Calculated properties

scheelite-type calcium molybdenum oxide; r2SCAN meta-GGA; density: 4.27 g/cc; decomposition energy (negative if stable): -186 meV per atom; E_coh: 5.93 eV/atom; vs observed: density 4.23 g/cm³ (powellite)
Hf2 La2 O5 S2 [I4/mmm]; r2SCAN meta-GGA; volume: 17.8 A^3/atom
ordered Sn0.25Ge0.25Si0.5 [I-42d]; HSE06 hybrid DFT; computed band gap: 1.05 eV
Ba2Mg2Zn2B3As4N3 [P321]; r2SCAN meta-GGA; volume: 19.8 A^3/atom
MgTl2SiP4 [I-42m]; r2SCAN meta-GGA; total magnetic moment per atom: 0.00 μB per atom
Ag7C32AsN24 [Cm], no spin; r²SCAN+D4; enthalpy of formation: 0.53 eV/atom
Cu7 Gd1 La23 Mn1 O48 [Cm]; r²SCAN+U; density: 6.46 g/cc; decomposition energy (negative if stable): 24 meV per atom
Cs4 Se3 Zn1 [P21/m], (001) surface plane; r²SCAN+rVV10; ionization energy: 2.66 eV